First-principles data

According to TASK, vacancy-ordered double perovskite Cs$_2$TeBr$_6$ (after r2SCAN+rVV10 structural relaxation) has a computed least direct gap of 2.90 eV.